Q: What does HSE06 give for the Zn_Ga defect (4-fold site) in orthorhombic Sr2Au4AgGa3 (#21) (on 1 of 9 sublattice sites) (remark: doubtful: it includes the strain energy of another functional's geometry)?
A: The energy of substitution is 0.20 eV.

Task: estimate the PBEsol result for the Sb_Bi defect in cubic Pd2AuBi (#225) (on 1 of 8 sublattice sites).
Answer: energy of substitution -0.44 eV

Task: estimate the PBEsol result for Bi substituting for Cd in stannite Cu2CdSnS4 (I-42m) (1 in 4).
Answer: energy of substitution 1.94 eV

Task: estimate the PET-OMat-S (machine-learned potential) result for the Au_Co defect (site 1 of 4) in monoclinic Co4Si5 (#11) (on 1 of 16 sublattice sites).
Answer: energy of substitution 1.70 eV

Task: estimate the HSE06 result for the Cd_In defect (site 2 of 4) in triclinic In4AlAsSb4 (#1) (on 1 of 12 sublattice sites) (remark: doubtful).
Answer: energy of substitution 0.81 eV

Q: What does r2SCAN give for the Sn_Ga defect (11-fold site) in hexagonal Mg7Ga4 (#187) (on 1 of 12 sublattice sites)?
A: The energy of substitution is 0.14 eV.

Task: estimate the HSE06 result for the Sc_Zr defect in tetragonal HfZrCu2Sn4 (#99) (on 1 of 4 sublattice sites).
Answer: energy of substitution -0.03 eV

Task: estimate the r2SCAN result for the Bi_Ta defect in L12 TaRh3 (on 1 of 8 sublattice sites).
Answer: energy of substitution 2.60 eV